| crystal | symmetry | system | theory | remark | result |
|---|---|---|---|---|---|
| orthorhombic Ni₄As₃Bi | Pmm2 | - | MACE-MPA-0 (machine-learned potential) | - | volume 15.8 Å³/atom |
| L12 Pd₃Au | - | +2% biaxial strain in the (110) plane | r²SCAN | - | density of states within about 0.2 eV of the Fermi level 1.189 states/eV per atom; energy relative to the unstrained cell 9.675 meV/atom; mean in-plane stress, positive in tension 4.904 GPa |
| orthorhombic CsPbSnCl₅ (cesium lead tin chloride) | Fmmm | - | MACE-MPA-0 (machine-learned potential) | - | lowest optical phonon at the zone centre (negative if imaginary) -60.20 cm⁻¹ |
| monoclinic LaLuSi₂O₇ | C2 | +4.5% shear strain between [100] and [010] | r²SCAN | doubtful | hole mass (harmonic mean over directions) 1.978 m_e |